Computed values

When the B primary knock-on atom (PKA) in BN (hexagonal BN structure, bonded to 3 N, 192-atom cell at 0 K, at r2SCAN+rVV10's lattice, kicked about 3° off [-1010], 3° from pointing at a bonded neighbour, on a line that passes 0.1 Å from the N atom 1.4 Å ahead, one trajectory after a recoil of 39.1 eV) is calculated with DFT-r2SCAN (remark: not checked against measurements), the total formation energy of the relaxed residual defects is 9.31 eV.

When the Ga primary knock-on atom (PKA) in GaP (space group F4̄3m, #216) (4-fold coordinated by P, 144 atoms in the cell, 0 K, knock-on direction ≈3° from [100] and 53° from an outward bond vector, P atom 4.2 Å ahead and 1.8 Å off that line) is calculated with r2SCAN molecular dynamics (remark: not checked against measurements), the excess energy of the relaxed damaged cell over the undamaged cell following a recoil of 18.8 eV is 6.95 eV and the excess energy of the relaxed damaged cell over the undamaged cell following a recoil of 20.6 eV is 6.95 eV.

When the W primary knock-on atom (PKA) in WSe₂ (2H polytype (6 Se neighbours), 150-atom box at 0 K on the r2SCAN+rVV10 lattice, knock-on aimed ~3° off one bond and away from its partner, 42° from head-on at a bonded neighbour, 47° from the c axis, clearing the Se atom 3.9 Å ahead by 1.4 Å, single 24.8 eV knock-on run) is calculated with RPBE on r2SCAN geometries (remark: not checked against measurements; run without spin, though a magnetic state lies lower), the total formation energy of the relaxed residual defects is 9.64 eV.

We ran PBEsol on r2SCAN geometries on a recoiling P atom in InP (space group F-43m) (bonded to 4 In, 144-atom cell at 0 K, kicked along [-0.08 -1 -0.75], 33° from pointing at a bonded neighbour, on a line that passes 0.7 Å from the P atom 4.1 Å ahead, one trajectory after a recoil of 15.7 eV) (remark: not checked against measurements) and found that its total formation energy of the relaxed residual defects is 3.29 eV.

We ran PBEsol on r2SCAN geometries on the C primary knock-on atom (PKA) in SiC (space group P6₃mc, #186) (4H, one of the inequivalent sites, 4 bonds to Si, 192-atom cell, T = 0 K, recoil ~3° off [0001̄], 3° off the vector to a bonded neighbor, impact parameter b = 0.1 Å for Si lying 1.9 Å ahead, E_PKA = 97.2 eV, single run) (remark: not checked against measurements; run without spin, though a magnetic state lies lower) and found that its total formation energy of the relaxed residual defects is 16.05 eV.